Bi2Sn2Ca (Cmcm), neutral Sn-site vacancy (site 1 of 2), supercell size: 30 atoms
functional: r2SCAN
density of states within about 0.4 eV of the Fermi energy: 0.454 states/eV per atom

Zn2Cd3S3Te2(100) surface (I-4m2), film thickness 8.4 Å
functional: HSE06
ionization energy: 5.64 eV

In3Pt2La3(10-10) surface (P-62m), film thickness 6.7 Å
functional: PBEsol
remark: doubtful
density of states within about 0.2 eV of the Fermi energy: 0.686 states/eV per atom

ZrHfSr2Sb4 (P2/m)
functional: PBEsol
computed energy band gap: 0.00 eV